| crystal | space group | functional | remark | enthalpy of mixing ΔH_mix from the I4/mmm end members CsNa2CuO2 and CsNa2AgO2 [meV/atom] |
|---|---|---|---|---|
| Cs2Na4CuAgO4 | Cmmm | rSCAN | doubtful: it includes the strain energy of another functional's geometry | 3.248 |